Computed values

the gas-phase reaction TiCl(OiPr)3 → Ti(OiPr)3 + Cl by ωB97M(2)//PBE0-D3(BJ) => bond dissociation enthalpy at 298 K 430.0 kJ/mol
reaction TiF4* + Si* → TiF3* + SiF* on Si-terminated C54-TiSi2(111) by harmonic transition-state theory on rev-vdW-DF2 (remark: this method missed its lab check on barriers; the saddle is only one stage's, and another may be higher; DFT didn't follow the whole path) => log10 of the backward rate constant in s⁻¹ (300 °C, per site at unit coverages) 6.4
amorphous indium gallium zinc oxide with an atomic ratio of In:Ga:Zn = 2:1:2, O atom (bonded to 3 In; 3.22 Å from the defect) at an O vacancy (charge 0; the missing O was bonded to 1 In and 2 Ga; nearest metals Ga at 1.2 Å, In at 1.9 Å, Ga at 2.1 Å, Ga at 3.3 Å and Zn at 3.4 Å) by HSE06 on r2SCAN geometries (remark: such values missed their lab check; a learned potential made the glass; it may ionize in a larger cell) => quadrupole coupling C_Q of ¹⁷O 5.04 MHz
bare Cu(111) surface, Cl atom (bonded to B) of intact adsorbed BCl2, coverage = 1.14/nm2 by RPBE ΔSCF on r2SCAN+rVV10 geometries (remark: its lab check passed, but had no case like this) => core-level Cl 2p3/2 binding energy (from the Fermi level, calibrated to one measured line) 199.09 eV
reaction dmbd* → CH3C(CH2)C(CH2)CH2* + H* on Ru(10-15), dmbd: 2,3-dimethylbutadiene by optB88-vdW//rev-vdW-DF2 (remark: not checked against measurements) => reaction energy (each species adsorbed separately) -0.10 eV
gas-phase dissociation ZnMe(vinyl) → ZnMe + C2H3 by r2SCAN-D4//ωB97X-D3(BJ) (remark: not checked against measurements) => bond dissociation energy at 0 K 3.25 eV
gas-phase reaction Ru(C2H5)Cp(CO)2 + SiF(OSiH3)3 → RuCpF(CO)2 + Si(OSiH3)3(CH2CH3), second reactant: a molecular model of a fluoride; surface modeled: silica by r2SCAN-D4//ωB97X-D3(BJ) (remark: not checked against measurements) => reaction enthalpy at 298 K 135.5 kJ/mol
Ru7B3 (No. 186), r²SCAN geometry by r2SCAN with spin–orbit coupling + Boltzmann transport with a constant relaxation time (remark: the same calculation in r2SCAN missed its lab check on Hall coefficients for a constant mean free path) => ordinary weak-field Hall coefficient at 295 K (negative if electron-like) (field along a) 4.86 ×10⁻¹⁰ m³/C, ordinary weak-field Hall coefficient at 295 K (negative if electron-like) (field along c) 8.62 ×10⁻¹⁰ m³/C, ordinary weak-field Hall coefficient at 295 K (negative if electron-like) (averaged over directions) 6.11 ×10⁻¹⁰ m³/C
amorphous InGaZnO4 (cooled at 270 K/ps), O atom (bonded to 2 In, 1 Ga and 1 Zn; 2.87 Å from the defect) at an O vacancy holding one H (charge +1; as H on metal; the missing O was bonded to 2 In and 2 Zn; nearest metals In at 1.9 Å, In at 2.4 Å, Zn at 2.8 Å, Zn at 2.8 Å and Zn at 3.0 Å) by r2SCAN (remark: such values missed their lab check; a learned potential made the glass) => quadrupole coupling C_Q of ¹⁷O -3.31 MHz, field-gradient asymmetry η 0.75
iridium thermal ALD on Ir(211) with [Ir(η⁵-C5H4Me)(η⁴-1,3-C6H8)] as the metal source and CH3OH as the counter-reactant, doses: 10 Pa for 2 s then 100 Pa for 10 s, with 5 s purges, chd: 1,3-cyclohexadiene by a mean-field microkinetic model on r2SCAN+rVV10//rev-vdW-DF2 (worse than guessing on published processes) (remark: this model missed its lab check; every site acts as a step edge in the model; the precursor already loosens a ligand as it lands; the model has no sink for the precursor's carbon, so any that stays limits growth; unlimited, CVD-like growth from an endless supply of gas, with solid C favoured; may be a numerical spike) => net Ir growth per cycle (200 °C) 0.21 atoms/nm²
HfZrO4 (Pc), F on O's site, polar orthorhombic phase, Hf and Zr in alternate (001) planes, charge 0, spin 1/2, on the O site with 1 Hf and 2 Zr at a mean 2.11 Å, about C1 symmetry, nucleus: F with 2 Zr at 2.20 to 2.30 Å, 1 Hf at 2.23 Å and 1 O at 2.47 Å, part of the defect, 2.2 Å from the atom with the most spin by r2SCAN on HSE06 geometries => net spin on the atom (in its Voronoi cell) 0.015 electrons
wurtzite AlN with 25% Zn and 25% Zr on the cation sublattice, 0 GPa, Al24Zn12Zr12N48 quasirandom supercell, single configuration, one polar domain by r2SCAN+rVV10 (remark: this method missed its lab check) => piezoelectric constant d33 23.2 pm/V, piezoelectric constant d31 -8.4 pm/V, piezoelectric constant d15 -3.6 pm/V, piezoelectric constant d33,f of a clamped film (along c) 13.12 pm/V